First-principles data

Task: estimate the EAM (force field) result for AgAuTa4 in P1 (remark: doubtful: it relaxed to a cell whose proportions differ from the given one's by over 8%).
Answer: E_mix (ref. Ta2Au and Ta2Ag, both C2/m) -5.886 meV atom⁻¹